Simulation summary

Formula	Space group	System	Functional	Displacement of the O atom from the nearest ideal Cu lattice site [angstrom]
Al$_{3}$Cu$_{2}$	P$\bar{3}$m1, no. 164	O at a vacancy of Cu near Cu on Al's site, replacing a single Al atom at Wyckoff position 2d	r²SCAN	1.48